clean TiC(100), ordered monolayer of the carboxylic acid C13H26O2 (R-COOH → RCOO* + ½ H2, R = dodecyl) by r2SCAN+rVV10 on rev-vdW-DF2 geometries (remark: this kind of calculation missed its lab check) -> optimal packing density among 3.57, 4.29 and 5.36 (lowest energy per molecule) 3.57 molecules/nm²
surface-hydroxylated alpha-Al2O3(0001) with bridged OH groups at an areal density of 15.3 nm⁻², ordered monolayer of the aminosilane C15H33NSi (O-H* + R-SiMe2(NMe2) → O-SiMe2R* + HNMe2, R = undec-10-enyl) by rev-vdW-DF2 (remark: this kind of calculation missed its lab check) -> optimal packing density among 2.04, 2.56 and 3.41 (lowest energy per molecule) 2.04 molecules/nm²
bare AlN(10-10), ordered monolayer of the sulfonic acid C8H18O3S (R-SO3H → RSO3* + H*, R = octyl, H* on a surface anion) by BEEF-vdW on rev-vdW-DF2 geometries (remark: this kind of calculation missed its lab check) -> optimal packing density among 2.59, 3.24 and 4.32 (lowest energy per molecule) 3.24 molecules/nm²
clean RuO2(110), ordered monolayer of the carboxylic acid C7H6O2 (R-COOH → RCOO* + H*, R = phenyl, H* on a surface anion) by rev-vdW-DF2 (remark: this kind of calculation missed its lab check; r2SCAN+rVV10's magnetism here may be an artefact; at one density or more, not every molecule is bonded to the surface; at one density or more, protons moved, so the layer isn't quite the equation's product; at one density or more, without spin, though the layer may be magnetic) -> optimal packing density among 2.55, 3.4 and 5.1 (lowest energy per molecule) 2.55 molecules/nm²
bare Ni(111), ordered monolayer of the alkyne C10H18 (R-C≡CH → RCC* + ½ H2, R = octyl) by rev-vdW-DF2 (remark: this kind of calculation missed its lab check) -> optimal packing density among 3.85, 4.81 and 5.5 (lowest energy per molecule) 3.85 molecules/nm²
bare Cu(100), ordered monolayer of the alcohol C12H26O (R-OH → RO* + ½ H2, R = dodecyl) by rev-vdW-DF2 (remark: this kind of calculation missed its lab check) -> optimal packing density among 3.94, 4.51 and 5.26 (lowest energy per molecule) 4.51 molecules/nm²
bare (010) facet of the β polymorph of Ga2O3, ordered monolayer of the amine C4H11N (R-NH2 → RNH2*, R = butyl) by BEEF-vdW on rev-vdW-DF2 geometries (remark: this kind of calculation missed its lab check; at one density or more, includes a rearrangement of the surface) -> optimal packing density among 1.46, 2.91 and 4.37 (lowest energy per molecule) 1.46 molecules/nm²
pristine (0001) facet of Ru, ordered monolayer of the sulfonic acid C6H6O3S (R-SO3H → RSO3* + ½ H2, R = phenyl) by BEEF-vdW on rev-vdW-DF2 geometries (remark: this kind of calculation missed its lab check) -> optimal packing density among 3.17, 3.97 and 4.54 (lowest energy per molecule) 3.97 molecules/nm²
clean RuAl(110), ordered monolayer of the carboxylic acid C9H18O2 (R-COOH → RCOO* + ½ H2, R = octyl) by r2SCAN+rVV10 on rev-vdW-DF2 geometries (remark: this kind of calculation missed its lab check; r2SCAN+rVV10's magnetism here may be an artefact) -> optimal packing density among 3.19, 3.99 and 5.32 (lowest energy per molecule) 5.32 molecules/nm²
clean wurtzite ZnO(10-10), ordered monolayer of the thiol C11H24S (R-SH → RS* + H*, R = undecyl, H* on a surface anion) by r2SCAN+rVV10 on rev-vdW-DF2 geometries (remark: this kind of calculation missed its lab check) -> optimal packing density among 2.98, 3.98 and 4.47 (lowest energy per molecule) 2.98 molecules/nm²
pristine (111) facet of Al, ordered monolayer of the sulfonic acid C4H10O3S (R-SO3H → RSO3* + ½ H2, R = butyl) by r2SCAN+rVV10 on rev-vdW-DF2 geometries (remark: this kind of calculation missed its lab check) -> optimal packing density among 3.63, 4.15 and 4.84 (lowest energy per molecule) 4.15 molecules/nm²
pristine (111) facet of Ag, ordered monolayer of the carboxylic acid C12H24O3 (R-COOH → RCOO* + ½ H2, R = 11-hydroxyundecyl) by r2SCAN+rVV10 on rev-vdW-DF2 geometries (remark: this kind of calculation missed its lab check) -> optimal packing density among 3.97, 4.63 and 5.56 (lowest energy per molecule) 5.56 molecules/nm²
clean MgO(100), ordered monolayer of the thiol C8H18S (R-SH → RS* + H*, R = octyl, H* on a surface anion) by BEEF-vdW on rev-vdW-DF2 geometries (remark: this kind of calculation missed its lab check; at one density or more, protons moved, so the layer isn't quite the equation's product) -> optimal packing density among 3.25, 3.79 and 4.55 (lowest energy per molecule) 3.79 molecules/nm²
bare Pt(111), ordered monolayer of the alkyne C20H38 (R-C≡CH → RCC* + ½ H2, R = octadecyl) by optB88-vdW on rev-vdW-DF2 geometries (remark: this kind of calculation missed its lab check; at one density or more, includes a rearrangement of the surface) -> optimal packing density among 3.75, 4.28 and 5 (lowest energy per molecule) 3.75 molecules/nm²
pristine (111) facet of Ir, ordered monolayer of the carboxylic acid C13H23F3O2 (R-COOH → RCOO* + ½ H2, R = 12,12,12-trifluorododecyl) by rev-vdW-DF2 (remark: this kind of calculation missed its lab check) -> optimal packing density among 3.14, 3.93 and 4.49 (lowest energy per molecule) 4.49 molecules/nm²
bare rutile TiO2(110), ordered monolayer of the carboxylic acid C12H24O2 (R-COOH → RCOO* + H*, R = undecyl, H* on a surface anion) by BEEF-vdW on rev-vdW-DF2 geometries (remark: this kind of calculation missed its lab check; sensitive to the slab's thickness; at one density or more, not every molecule is bonded to the surface; at one density or more, protons moved, so the layer isn't quite the equation's product) -> optimal packing density among 2.61, 3.49 and 5.23 (lowest energy per molecule) 3.49 molecules/nm²